DFT results

[HSE06] Al₂SeS, nanosheet, 2L, parallel, top-layer Se over bottom-layer S: calculated band gap = 2.55 eV
[PET-OMAD-S (machine-learned potential)] NaLiSe₂ in No. 156: volume = 21.9 Å³/atom